| Formula | Symmetry | Functional | Formation energy from the elements [eV/atom] | lab value |
|---|---|---|---|---|
| rock-salt lanthanum monoselenide | Fm-3m, No. 225 | SCAN | -2.2 | formation enthalpy = -405 kJ/mol, or -2.099 eV/atom (cubic, 298 K) |